Simulation summary

With DFT-LDA, we obtain for a hexagonal Be2Hf(11-20) slab [P6/mmm, No. 191] (d_slab = 3.8 Å) a density of states within about 0.2 eV of the Fermi level of 1.089 states/eV per atom. Calculations on a (100) film of ScAuAg (about 9 Å thick, with Pd for the outermost Ag) with r2SCAN meta-GGA yield a density of states within about 0.2 eV of the Fermi level of 0.676 states/eV per atom. With HSE06 hybrid DFT, we obtain for a rhombohedral VMo6(10-11) slab [R-3m, No. 166] (d_slab = 11.2 Å) a density of states within about 0.2 eV of the Fermi level of 0.472 states/eV per atom. Calculations on a hexagonal Mg4Pt2GaGe(11-20) slab [P-6m2, No. 187] (d_slab = 10.9 Å) with HSE06 hybrid DFT (remark: doubtful) yield a density of states within about 0.2 eV of the Fermi level of 0.299 states/eV per atom. Calculations on a monoclinic Zr5S2(001) slab [C2/c, No. 15] (d_slab = 12.7 Å) with DFT-LDA yield a density of states within about 0.2 eV of the Fermi level of 0.879 states/eV per atom. Calculations on a tetragonal DyFe4Si2(100) slab [P42/mnm, No. 136] (d_slab = 7.0 Å) with DFT (PBEsol) yield a density of states within about 0.2 eV of the Fermi level of 1.718 states/eV per atom, a spin polarisation near the Fermi level of -53.35 % and a largest spin moment on one atom of 4.669 μB. With HSEsol, we obtain for a thin film exposing the (001) face of CrAl2 (thickness ~12 Å, Ga replacing the outermost Al atoms) a density of states within about 0.2 eV of the Fermi level of 0.351 states/eV per atom, a spin polarisation near the Fermi level of -24.02 % and a largest spin moment on one atom of 3.705 μB. With r2SCAN meta-GGA, we obtain for a rhombohedral Ir3Rh3Pt(0001) slab [R-3, No. 148] (d_slab = 8.8 Å) a density of states within about 0.2 eV of the Fermi level of 1.217 states/eV per atom. Calculations on the (100) surface of Au5Cu2 [C2/c] (12.6 Å film) with r2SCAN meta-GGA yield a density of states within about 0.2 eV of the Fermi level of 0.273 states/eV per atom. With r2SCAN meta-GGA, we obtain for a thin film exposing the (010) face of SrRuSi2 (~8 Å thick, indexed on the ordered crystal's axes, outermost Ru replaced by Os) a density of states within about 0.2 eV of the Fermi level of 0.536 states/eV per atom. With HSE06 hybrid DFT, we obtain for the (100) surface of Mo2Rh2Pt5 [C2/m] (8.2 Å film) (remark: doubtful: the k-mesh, or the interpolation on it, may be too coarse) a density of states within about 0.2 eV of the Fermi level of 0.569 states/eV per atom. With HSE06 hybrid DFT, we obtain for the (101) surface of Sc3Cu2Al [P4/mmm] (12.3 Å film) a density of states within about 0.2 eV of the Fermi level of 0.465 states/eV per atom. Calculations on a tetragonal SrMgAg5(100) slab [I-4m2, No. 119] (d_slab = 7.2 Å) with HSE06 hybrid DFT (remark: doubtful) yield a density of states within about 0.2 eV of the Fermi level of 0.301 states/eV per atom. Calculations on a hexagonal Y3Ir2AgIn3(10-10) slab [P-62m, No. 189] (d_slab = 19.7 Å) with DFT (PBEsol) (remark: doubtful) yield a density of states within about 0.2 eV of the Fermi level of 0.581 states/eV per atom. Calculations on a tetragonal Ti3CoZn2(110) slab [P4/mmm, No. 123] (d_slab = 8.5 Å) with DFT (PBEsol) yield a density of states within about 0.2 eV of the Fermi level of 1.099 states/eV per atom, a spin polarisation near the Fermi level of 13.11 % and a largest spin moment on one atom of 0.799 μB. With r²SCAN+D3(BJ)-ATM+SOC, we obtain for an orthorhombic Hf2TaMoSi2(010) slab [Pmc21, No. 26] (d_slab = 16.5 Å) a density of states within about 0.2 eV of the Fermi level of 0.424 states/eV per atom. Calculations on a monoclinic Pt4CuSn(100) slab [C2/m, No. 12] (d_slab = 6.6 Å) with HSE06 hybrid DFT yield a density of states within about 0.2 eV of the Fermi level of 0.418 states/eV per atom. Calculations on a tetragonal Ba4SrZn5(110) slab [P4/mmm, No. 123] (d_slab = 5.6 Å) with HSE12s yield a density of states within about 0.2 eV of the Fermi level of 0.916 states/eV per atom. With HSEsol, we obtain for a monoclinic PdGa3Sn(010) slab [P21/m, No. 11] (d_slab = 5.8 Å) (remark: doubtful) a density of states within about 0.2 eV of the Fermi level of 0.315 states/eV per atom. With r2SCAN meta-GGA, we obtain for an orthorhombic RuCrO4(010) slab [Cmmm, No. 65] (d_slab = 9.6 Å) (remark: doubtful) a density of states within about 0.2 eV of the Fermi level of 0.440 states/eV per atom, a spin polarisation near the Fermi level of 37.75 % and a largest spin moment on one atom of 2.097 μB. Calculations on a tetragonal Ir3Co4Pt(110) slab [P4mm, No. 99] (d_slab = 5.6 Å) with r2SCAN meta-GGA yield a density of states within about 0.2 eV of the Fermi level of 0.964 states/eV per atom, a spin polarisation near the Fermi level of -29.17 % and a largest spin moment on one atom of 2.196 μB. Calculations on the (010) surface of Nb2W2Mo [Fmm2] (6.8 Å film) with HSE06 hybrid DFT yield a density of states within about 0.2 eV of the Fermi level of 0.761 states/eV per atom. With DFT (PBEsol), we obtain for the (010) surface of TaNb5Ru6 [Immm] (10.3 Å film) a density of states within about 0.2 eV of the Fermi level of 0.708 states/eV per atom. With MS-PBEl, we obtain for the (11-20) surface of Mg2NiSi [P63/mmc] (10.2 Å film) (remark: doubtful) a density of states within about 0.2 eV of the Fermi level of 0.269 states/eV per atom. With DFT (PBEsol), we obtain for a hexagonal La3RuIn(10-10) slab [P63/mmc, No. 194] (d_slab = 13.0 Å) a density of states within about 0.2 eV of the Fermi level of 0.868 states/eV per atom. Calculations on a (10-10) film of CoPd (about 9 Å thick ({211} on the underlying cubic axes), with Ir for the outermost Pd) with HSE06 hybrid DFT yield a density of states within about 0.2 eV of the Fermi level of 0.340 states/eV per atom, a spin polarisation near the Fermi level of -29.45 % and a largest spin moment on one atom of 2.276 μB. With HSE06 hybrid DFT, we obtain for a rhombohedral Y5N(11-20) slab [R-3m, No. 166] (d_slab = 5.2 Å) a density of states within about 0.2 eV of the Fermi level of 1.198 states/eV per atom. With HSE12s, we obtain for a monoclinic La3PSe2(010) slab [C2/m, No. 12] (d_slab = 6.4 Å) a density of states within about 0.2 eV of the Fermi level of 0.325 states/eV per atom. Calculations on an orthorhombic ZrPdIn2(110) slab [Cmcm, No. 63] (d_slab = 8.1 Å) with DFT-LDA yield a density of states within about 0.2 eV of the Fermi level of 0.586 states/eV per atom. With HSE03, we obtain for a hexagonal MgLaCu2(10-10) slab [P63/mmc, No. 194] (d_slab = 11.9 Å) a density of states within about 0.2 eV of the Fermi level of 0.754 states/eV per atom. Calculations on a tetragonal RhPd4Zn5(101) slab [P4/mmm, No. 123] (d_slab = 11.9 Å) with BEEF-vdW yield a density of states within about 0.2 eV of the Fermi level of 0.328 states/eV per atom. With OFR2, we obtain for a tetragonal TiGa2(001) slab [I41/amd, No. 141] (d_slab = 12.1 Å) a density of states within about 0.2 eV of the Fermi level of 0.414 states/eV per atom.